Relaxed structures from a DFT study of atomic Cl adsorbed on Si-terminated Mo3Si(110) precovered with 17.0 O per nm²

They can include metastable forms and reference structures, such as a clean host or a free molecule. Learned potentials proposed many of the starting structures, and made any amorphous part.

A slab (ClMo48O23Si24), relaxed in rev-vdW-DF2 with the first 32 atoms held:
96
Lattice="11.9807 0 0 -3.9936 11.2955 0 0 0 22.5" pbc="T T F"
Si 5.99 0 6
Si 9.984 1.412 6
Si 1.997 2.824 6
Si 5.99 4.236 6
Si -1.997 5.648 6
Si 1.997 7.06 6
Si 5.99 8.472 6
Si -1.997 9.884 6
Mo 0.499 0.706 6.865
Mo 3.494 0.706 6.865
Mo -0.499 3.53 6.865
Mo 8.486 3.53 6.865
Mo 4.493 6.354 6.865
Mo 7.488 6.354 6.865
Mo 0.499 9.178 6.865
Mo 3.494 9.178 6.865
Mo 7.987 0.706 7.729
Mo 5.99 2.118 7.729
Mo 3.994 3.53 7.729
Mo 1.997 4.942 7.729
Mo 0 6.354 7.729
Mo -1.997 7.766 7.729
Mo 7.987 9.178 7.729
Mo 5.99 10.589 7.729
Mo 1.498 2.118 8.594
Mo 10.483 2.118 8.594
Mo 6.489 4.942 8.594
Mo 9.485 4.942 8.594
Mo 2.496 7.766 8.594
Mo 5.491 7.766 8.594
Mo -1.498 10.589 8.594
Mo 1.498 10.589 8.594
Si 4.018 1.417 9.431
Si -0.002 4.221 9.387
Si 4.008 5.618 9.45
Si 0.013 8.496 9.433
Si 3.988 9.953 9.438
Si 7.983 11.245 9.353
Si 8.041 2.875 9.473
Si 7.999 7.015 9.485
Mo 2.492 3.638 10.343
Mo -2.509 9.156 10.306
Mo 6.495 9.213 10.268
Mo 9.422 0.578 10.445
Mo 6.556 0.824 10.36
Mo 5.419 3.525 10.409
Mo 1.44 6.285 10.375
Mo -1.396 6.403 10.437
Mo 3.995 7.764 10.934
Mo -0.153 1.851 11.026
Mo 2.011 9.196 11.037
Mo 2.002 0.73 11.054
Mo 10.111 3.633 11.163
Mo 0.01 10.744 11.214
Mo 8.072 5.016 11.352
Mo 5.945 6.351 11.353
Mo 8.344 7.776 11.982
Mo 7.604 10.49 11.966
Mo 4.28 2.06 12.131
Mo 7.845 2.264 12.078
Mo 3.351 5.118 12.117
Mo -0.298 7.99 12.072
O 0.359 3.342 12.341
Mo 0.833 5.356 12.578
Si 6.407 0.225 12.819
O 11.208 1.035 12.931
O -0.904 9.85 12.861
O 2.27 1.521 13.041
O 1.487 8.758 13.031
O 4.8 0.275 13.122
O 9.811 3.171 13.143
Si 5.721 3.95 13.055
O 7.358 4.007 13.115
O 6.613 7.402 13.058
Si 5.315 8.44 13.06
O 5.126 5.465 13.189
O 8.822 6.038 13.167
Si 2.884 7.839 13.215
Mo 9.004 0.27 13.418
Si -1.552 6.206 13.368
O 6.061 9.898 13.416
O 3.505 10.37 13.373
O 8.586 9.268 13.512
Si 1.402 2.776 13.608
O 2.235 6.396 13.608
O 2.285 4.108 13.743
O 7.28 1.378 13.795
O 4.884 2.848 13.899
Si 10.777 2.192 14.072
O -0.565 5.207 14.137
O -1.259 7.734 14.109
Si -1.867 9.303 14.053
O 4.178 8.09 14.239
O 0.251 2.528 14.763
O 9.723 1.272 14.918
Cl -1.663 10.251 15.812

A slab (ClMo48O23Si24), relaxed in rev-vdW-DF2 with the first 32 atoms held:
96
Lattice="11.9807 0 0 -3.9936 11.2955 0 0 0 22.5" pbc="T T F"
Si 5.99 0 6
Si 9.984 1.412 6
Si 1.997 2.824 6
Si 5.99 4.236 6
Si -1.997 5.648 6
Si 1.997 7.06 6
Si 5.99 8.472 6
Si -1.997 9.884 6
Mo 0.499 0.706 6.865
Mo 3.494 0.706 6.865
Mo -0.499 3.53 6.865
Mo 8.486 3.53 6.865
Mo 4.493 6.354 6.865
Mo 7.488 6.354 6.865
Mo 0.499 9.178 6.865
Mo 3.494 9.178 6.865
Mo 7.987 0.706 7.729
Mo 5.99 2.118 7.729
Mo 3.994 3.53 7.729
Mo 1.997 4.942 7.729
Mo 0 6.354 7.729
Mo -1.997 7.766 7.729
Mo 7.987 9.178 7.729
Mo 5.99 10.589 7.729
Mo 1.498 2.118 8.594
Mo 10.483 2.118 8.594
Mo 6.489 4.942 8.594
Mo 9.485 4.942 8.594
Mo 2.496 7.766 8.594
Mo 5.491 7.766 8.594
Mo -1.498 10.589 8.594
Mo 1.498 10.589 8.594
Si 4.018 1.417 9.431
Si -0.003 4.221 9.387
Si 4.009 5.619 9.45
Si 0.013 8.497 9.433
Si 3.988 9.953 9.439
Si 7.983 11.245 9.353
Si 8.041 2.875 9.473
Si 8 7.015 9.485
Mo 2.492 3.639 10.343
Mo -2.508 9.156 10.306
Mo 6.496 9.213 10.268
Mo 9.421 0.578 10.446
Mo 6.555 0.825 10.36
Mo 5.419 3.526 10.409
Mo 1.44 6.285 10.374
Mo -1.396 6.403 10.437
Mo 3.994 7.765 10.934
Mo -0.153 1.851 11.025
Mo 2.011 9.196 11.037
Mo 2.003 0.73 11.054
Mo 10.112 3.632 11.164
Mo 0.01 10.745 11.214
Mo 8.071 5.016 11.352
Mo 5.946 6.351 11.354
Mo 8.344 7.776 11.982
Mo 7.605 10.49 11.965
Mo 4.28 2.061 12.131
Mo 7.843 2.264 12.077
Mo 3.351 5.118 12.117
Mo -0.299 7.99 12.072
O 0.357 3.342 12.341
Mo 0.834 5.357 12.578
Si 6.406 0.226 12.82
O 11.207 1.036 12.929
O -0.904 9.85 12.862
O 2.269 1.523 13.041
O 1.487 8.758 13.031
O 4.799 0.277 13.123
O 9.811 3.171 13.143
Si 5.721 3.951 13.055
O 7.358 4.008 13.116
O 6.614 7.403 13.058
Si 5.315 8.44 13.061
O 5.126 5.465 13.188
O 8.822 6.038 13.167
Si 2.885 7.841 13.216
Mo 9.003 0.27 13.416
Si -1.552 6.206 13.368
O 6.061 9.899 13.415
O 3.503 10.37 13.372
O 8.586 9.269 13.512
Si 1.401 2.778 13.608
O 2.236 6.397 13.607
O 2.284 4.109 13.743
O 7.28 1.379 13.795
O 4.884 2.85 13.899
Si 10.777 2.192 14.071
O -0.565 5.206 14.137
O -1.259 7.734 14.109
Si -1.867 9.303 14.053
O 4.178 8.09 14.239
O 0.25 2.528 14.764
O 9.723 1.272 14.916
Cl -1.665 10.248 15.814

A slab (ClMo48O23Si24), relaxed in rev-vdW-DF2 with the first 32 atoms held:
96
Lattice="11.9807 0 0 -3.9936 11.2955 0 0 0 22.5" pbc="T T F"
Si 5.99 0 6
Si 9.984 1.412 6
Si 1.997 2.824 6
Si 5.99 4.236 6
Si -1.997 5.648 6
Si 1.997 7.06 6
Si 5.99 8.472 6
Si -1.997 9.884 6
Mo 0.499 0.706 6.865
Mo 3.494 0.706 6.865
Mo -0.499 3.53 6.865
Mo 8.486 3.53 6.865
Mo 4.493 6.354 6.865
Mo 7.488 6.354 6.865
Mo 0.499 9.178 6.865
Mo 3.494 9.178 6.865
Mo 7.987 0.706 7.729
Mo 5.99 2.118 7.729
Mo 3.994 3.53 7.729
Mo 1.997 4.942 7.729
Mo 0 6.354 7.729
Mo -1.997 7.766 7.729
Mo 7.987 9.178 7.729
Mo 5.99 10.589 7.729
Mo 1.498 2.118 8.594
Mo 10.483 2.118 8.594
Mo 6.489 4.942 8.594
Mo 9.485 4.942 8.594
Mo 2.496 7.766 8.594
Mo 5.491 7.766 8.594
Mo -1.498 10.589 8.594
Mo 1.498 10.589 8.594
Si 4.029 1.396 9.429
Si 4.008 5.583 9.445
Si 0.041 8.506 9.441
Si 7.984 11.278 9.388
Si 8.006 2.845 9.476
Si 0.016 4.276 9.463
Si 7.985 7.008 9.467
Si 4.043 9.967 9.479
Mo 6.583 0.773 10.34
Mo 2.478 3.572 10.312
Mo 1.459 6.315 10.341
Mo -2.492 9.13 10.297
Mo 6.549 9.196 10.283
Mo 5.431 3.5 10.405
Mo -1.457 6.387 10.398
Mo 9.488 0.636 10.564
Mo 3.957 7.71 10.922
Mo 2.008 0.723 11.044
Mo -0.025 2.14 10.988
Mo 10.039 3.622 11.067
Mo 2.106 9.218 11.241
Mo 0.014 10.651 11.179
Mo 5.907 6.301 11.345
Mo 8.011 5.018 11.432
Mo 7.73 10.409 11.946
Mo 8.346 7.738 11.97
Mo -0.319 7.926 12.023
Mo 4.294 2.037 12.082
Mo 7.707 2.309 12.091
Mo 3.261 5.025 12.072
Mo 0.622 4.933 12.215
O 10.756 0.931 12.353
O 4.903 0.285 12.827
O -0.803 9.765 12.908
Mo 8.583 0.066 13.029
O 9.606 3.045 13.036
O 2.486 1.253 13.07
Si 5.639 3.928 13.1
O 6.587 7.35 13.051
Si 5.236 8.317 13.056
O 1.424 8.484 13.068
O 3.044 10.288 13.053
Si 1.27 2.361 13.175
O 7.272 4.014 13.188
O 5.022 5.432 13.181
O 8.777 6.003 13.185
Si 2.799 7.544 13.243
O 5.896 9.832 13.198
Si -1.574 6.075 13.258
O 1.96 3.81 13.433
O 2.166 6.076 13.528
O 8.64 9.223 13.495
O 7.135 1.302 13.788
Si 10.531 1.893 13.765
O 4.808 2.796 13.905
O -0.605 4.979 13.901
O -1.23 7.585 14.013
Si 5.998 0.052 14.059
Si -1.802 9.19 14.065
O 4.071 8.003 14.219
O 0.069 2.075 14.318
O 9.545 0.878 14.547
O 1.626 10.853 15.452
Cl -1.629 9.995 15.877

A slab (ClMo48O23Si24), relaxed in rev-vdW-DF2 with the first 32 atoms held:
96
Lattice="11.9807 0 0 -3.9936 11.2955 0 0 0 22.5" pbc="T T F"
Si 5.99 0 6
Si 9.984 1.412 6
Si 1.997 2.824 6
Si 5.99 4.236 6
Si -1.997 5.648 6
Si 1.997 7.06 6
Si 5.99 8.472 6
Si -1.997 9.884 6
Mo 0.499 0.706 6.865
Mo 3.494 0.706 6.865
Mo -0.499 3.53 6.865
Mo 8.486 3.53 6.865
Mo 4.493 6.354 6.865
Mo 7.488 6.354 6.865
Mo 0.499 9.178 6.865
Mo 3.494 9.178 6.865
Mo 7.987 0.706 7.729
Mo 5.99 2.118 7.729
Mo 3.994 3.53 7.729
Mo 1.997 4.942 7.729
Mo 0 6.354 7.729
Mo -1.997 7.766 7.729
Mo 7.987 9.178 7.729
Mo 5.99 10.589 7.729
Mo 1.498 2.118 8.594
Mo 10.483 2.118 8.594
Mo 6.489 4.942 8.594
Mo 9.485 4.942 8.594
Mo 2.496 7.766 8.594
Mo 5.491 7.766 8.594
Mo -1.498 10.589 8.594
Mo 1.498 10.589 8.594
Si 3.998 1.44 9.43
Si 8.021 2.863 9.394
Si -0.027 4.233 9.405
Si 0.009 8.489 9.433
Si 3.999 9.946 9.428
Si 7.975 11.263 9.372
Si 3.989 5.597 9.459
Si 8.004 7.014 9.49
Mo 6.519 0.805 10.306
Mo -2.504 9.159 10.305
Mo 6.501 9.225 10.277
Mo 5.412 3.532 10.402
Mo 1.456 6.291 10.391
Mo -1.383 6.404 10.444
Mo 9.397 0.605 10.483
Mo 2.418 3.63 10.481
Mo 4.036 7.762 10.941
Mo -0.126 1.887 11.018
Mo 2.019 9.181 11.016
Mo 2.037 0.712 11.068
Mo 10.018 3.565 11.13
Mo 0.027 10.72 11.2
Mo 8.108 4.995 11.396
Mo 5.975 6.357 11.373
Mo 7.698 2.251 11.935
Mo 8.374 7.787 11.994
Mo 7.626 10.521 11.972
Mo 4.38 2.021 12.143
Mo 3.453 5.173 12.136
Mo -0.258 7.99 12.082
O 0.876 3.318 12.169
Mo 0.936 5.376 12.63
Si 6.49 0.108 12.755
O 11.297 1.079 12.942
O -0.856 9.848 12.865
O 1.546 8.779 13.047
O 4.892 0.227 13.097
O 2.457 1.449 13.095
O 10.302 3.45 13.092
Si 5.805 3.932 13.079
O 7.45 3.959 13.14
O 6.64 7.447 13.06
Si 5.367 8.526 13.059
O 5.222 5.45 13.224
O 8.892 6.03 13.177
Si 2.946 7.872 13.225
Mo 9.111 0.374 13.389
Si -1.479 6.208 13.392
O 3.667 10.372 13.353
O 8.631 9.286 13.504
O 6.14 9.971 13.464
Si 1.679 2.778 13.603
O 2.308 6.424 13.638
O 7.334 1.347 13.676
O 2.507 4.136 13.803
O 4.966 2.819 13.909
Si 10.959 2.3 14.041
O -1.226 7.748 14.118
Si -1.827 9.316 14.056
O -0.399 5.32 14.198
O 4.245 8.113 14.238
O 0.456 2.58 14.687
O 9.779 1.507 14.839
Cl -1.63 10.269 15.813

A slab (ClMo48O23Si24), relaxed in rev-vdW-DF2 with the first 32 atoms held:
96
Lattice="11.9807 0 0 -3.9936 11.2955 0 0 0 22.5" pbc="T T F"
Si 5.99 0 6
Si 9.984 1.412 6
Si 1.997 2.824 6
Si 5.99 4.236 6
Si -1.997 5.648 6
Si 1.997 7.06 6
Si 5.99 8.472 6
Si -1.997 9.884 6
Mo 0.499 0.706 6.865
Mo 3.494 0.706 6.865
Mo -0.499 3.53 6.865
Mo 8.486 3.53 6.865
Mo 4.493 6.354 6.865
Mo 7.488 6.354 6.865
Mo 0.499 9.178 6.865
Mo 3.494 9.178 6.865
Mo 7.987 0.706 7.729
Mo 5.99 2.118 7.729
Mo 3.994 3.53 7.729
Mo 1.997 4.942 7.729
Mo 0 6.354 7.729
Mo -1.997 7.766 7.729
Mo 7.987 9.178 7.729
Mo 5.99 10.589 7.729
Mo 1.498 2.118 8.594
Mo 10.483 2.118 8.594
Mo 6.489 4.942 8.594
Mo 9.485 4.942 8.594
Mo 2.496 7.766 8.594
Mo 5.491 7.766 8.594
Mo -1.498 10.589 8.594
Mo 1.498 10.589 8.594
Si 4.023 1.399 9.448
Si 0.001 4.217 9.384
Si 0.037 8.506 9.427
Si 3.999 9.968 9.437
Si 7.982 11.255 9.354
Si 8.032 2.883 9.485
Si 4.009 5.617 9.452
Si 7.986 7.019 9.491
Mo 2.494 3.632 10.338
Mo -2.5 9.164 10.295
Mo 6.505 9.225 10.265
Mo 9.41 0.606 10.439
Mo 6.542 0.832 10.386
Mo 5.415 3.534 10.42
Mo 1.437 6.267 10.368
Mo -1.416 6.399 10.352
Mo 3.989 7.774 10.913
Mo -0.142 1.874 11.018
Mo 2.043 9.235 11.037
Mo 2.023 0.727 11.062
Mo 10.121 3.629 11.183
Mo 8.111 5.052 11.406
Mo 5.965 6.362 11.351
Mo -0.033 10.723 11.38
Mo -0.347 7.961 11.915
Mo 7.625 10.522 11.944
Mo 8.405 7.798 11.984
Mo 4.248 2.101 12.146
Mo 7.828 2.3 12.109
Mo 3.316 5.128 12.117
O 0.257 3.439 12.32
Mo 0.758 5.451 12.605
Si 6.32 0.294 12.856
O 11.207 1.051 12.909
O 2.191 1.595 13.016
Si 5.326 8.419 13.044
O 1.461 8.734 12.955
O -0.86 9.637 13.033
O 9.744 3.143 13.145
Si 5.713 3.994 13.056
O 8.892 6.074 13.125
O 6.644 7.412 13.05
O 4.707 0.312 13.19
O 7.35 4.044 13.156
O 5.106 5.505 13.174
Si 2.883 7.862 13.19
O 6.013 9.909 13.348
O 3.397 10.385 13.346
Mo 8.925 0.253 13.384
O 8.558 9.36 13.448
Si 1.315 2.841 13.595
O 2.226 6.424 13.588
Si -1.568 6.562 13.638
O 7.228 1.401 13.823
O 2.223 4.145 13.754
O 4.847 2.909 13.896
Si 10.717 2.161 14.065
O -0.605 5.359 14.141
O 4.174 8.113 14.217
Si -1.965 9.311 14.209
O 0.164 2.583 14.749
O -1.766 7.777 14.779
O 9.678 1.212 14.892
Cl -1.883 10.656 15.714

A slab (Mo48O23Si24), relaxed in rev-vdW-DF2 with the first 32 atoms held:
95
Lattice="11.9807 0 0 -3.9936 11.2955 0 0 0 22.5" pbc="T T F"
Si 5.99 0 6
Si 9.984 1.412 6
Si 1.997 2.824 6
Si 5.99 4.236 6
Si -1.997 5.648 6
Si 1.997 7.06 6
Si 5.99 8.472 6
Si -1.997 9.884 6
Mo 0.499 0.706 6.865
Mo 3.494 0.706 6.865
Mo -0.499 3.53 6.865
Mo 8.486 3.53 6.865
Mo 4.493 6.354 6.865
Mo 7.488 6.354 6.865
Mo 0.499 9.178 6.865
Mo 3.494 9.178 6.865
Mo 7.987 0.706 7.729
Mo 5.99 2.118 7.729
Mo 3.994 3.53 7.729
Mo 1.997 4.942 7.729
Mo 0 6.354 7.729
Mo -1.997 7.766 7.729
Mo 7.987 9.178 7.729
Mo 5.99 10.589 7.729
Mo 1.498 2.118 8.594
Mo 10.483 2.118 8.594
Mo 6.489 4.942 8.594
Mo 9.485 4.942 8.594
Mo 2.496 7.766 8.594
Mo 5.491 7.766 8.594
Mo -1.498 10.589 8.594
Mo 1.498 10.589 8.594
Si 4.025 1.401 9.445
Si 0.003 4.216 9.382
Si 4.003 5.616 9.445
Si 0.035 8.511 9.431
Si 3.998 9.968 9.438
Si 7.983 11.253 9.355
Si 8.035 2.882 9.485
Si 7.988 7.021 9.495
Mo 2.494 3.632 10.337
Mo -2.495 9.171 10.308
Mo 6.509 9.219 10.269
Mo 9.419 0.599 10.44
Mo 6.545 0.836 10.383
Mo 5.413 3.534 10.418
Mo 1.432 6.273 10.375
Mo -1.417 6.398 10.352
Mo 3.99 7.766 10.912
Mo -0.135 1.877 11.015
Mo 2.045 9.233 11.04
Mo 2.027 0.725 11.064
Mo 10.127 3.633 11.184
Mo 5.939 6.338 11.332
Mo 8.107 5.036 11.363
Mo -0.014 10.736 11.372
Mo -0.341 7.959 11.937
Mo 7.612 10.533 11.943
Mo 8.41 7.78 12
Mo 4.248 2.113 12.147
Mo 7.846 2.298 12.106
Mo 3.325 5.129 12.118
O 0.266 3.424 12.329
Mo 0.781 5.426 12.605
Si 6.342 0.3 12.849
O 11.201 1.056 12.903
O 2.198 1.575 13.031
O 6.65 7.4 13.031
Si 5.332 8.413 13.028
O 1.469 8.713 12.959
Si 5.716 3.993 13.06
O 7.351 4.05 13.136
O 8.94 6.029 13.103
O -0.769 9.75 13.131
O 4.733 0.343 13.177
O 9.755 3.151 13.151
O 5.109 5.502 13.182
Si 2.893 7.849 13.192
O 6.008 9.905 13.339
O 3.402 10.386 13.349
Mo 8.933 0.253 13.389
Si 1.324 2.824 13.599
O 2.244 6.41 13.598
O 8.498 9.475 13.557
Si -1.535 6.481 13.678
Si -1.991 8.891 13.724
O 7.242 1.408 13.823
O 2.228 4.134 13.751
O 4.855 2.908 13.903
Si 10.723 2.163 14.067
O -0.554 5.312 14.19
O 4.189 8.108 14.211
O 0.177 2.559 14.755
O 9.689 1.211 14.896
O -1.812 7.714 14.852
